Simulation summary

Ba2YLuO5 (P1) | r²SCAN (remark: doubtful) | harmonic mean of the directional hole effective masses 0.964 m0
Pb4CdSTe4 (R-3m), +3% uniaxial strain along [1-100] | PBEsol (remark: without LO-TO splitting) | highest Γ-point phonon frequency 183 1/cm
MoO2I2 (C2/c) | LDA | electronic density of states near the Fermi level (within about 0.2 eV) 0.219 states/eV per atom
KRhO2 (R3m) | LDA (VWN) | computed lowest direct band-gap energy E_dir 1.499 eV
CaTiO3 (Imma), on the lattice of CaSnO3 | HSE06 | computed lowest direct band-gap energy E_dir 3.461 eV [experiment: unstrained CaTiO3 (orthorhombic perovskite, Pnma): smallest direct gap 3.5 eV (Gamma-Gamma, approximate)]
RbLiGa2S4 (I-4) | r²SCAN+D3(BJ) (remark: doubtful: it includes the strain energy of another functional's geometry) | formation energy per atom -1.16 eV/atom
LiRuAs (P-62m) | MACE-MPA-0 (machine-learned potential) | volume 14.0 A^3/atom
Cu2SnS3 (Imm2), +2% biaxial strain in the (001) plane, other dimensions held | HSE06 (remark: doubtful) | computed band-gap energy 0.52 eV